Heusler Ru2TiGa [Fm-3m] | DFT (r2SCAN) | formation enthalpy -0.68 eV atom⁻¹
Fe2Co (10-12) [P-3m1], slab: large | RPBE | DFT (RPBE) adsorption energy for H* -0.53 eV | DFT (RPBE) adsorption energy for N* -0.79 eV | ΔE_H* − ΔE_N* (RPBE) 0.26 eV
FeOsO4 [C2/m] | DFT (r2SCAN) | maximum local magnetic moment 3.66 Bohr magnetons | μ_0M 0.00 T | magnetic energy difference ΔE = E_other − E_FM (lowest-energy other order) -11.6 meV per magnetic atom
Sr2Ag3Se4 [P-3m1] | DFT (r2SCAN) | calculated density 5.62 g/cc | energy above the convex hull of competing phases 85 meV per atom | energy of cohesion 3.52 eV atom⁻¹ | DOS at the Fermi level 0.53 per eV per atom
LiY7Cu16O32 [P1] | hybrid DFT (HSE06) | formation enthalpy -1.56 eV atom⁻¹
Hf2In [P63/mmc], (0001) surface | DFT (r2SCAN) | WF 4.23 eV
KBiO3 (potassium bismuthate) [R-3] | DFT (r2SCAN) | bulk modulus B 62 GPa
Te2SO7 (110) [Pmn21] | r²SCAN+D4 | surface energy per unit area 0.46 J m⁻²